Calculated properties

Within HSE06@PBE, rock-salt barium sulfide (space group Fm-3m) (-2% biaxial strain in the (001) plane) is found to have a calculated band gap of 2.93 eV. As measured, unstrained BaS (Fm-3m) has a band gap of 3.78 eV.
AlBN2 (space group Cm) was studied in HSE06@PBE, where its calculated band gap equals 4.23 eV.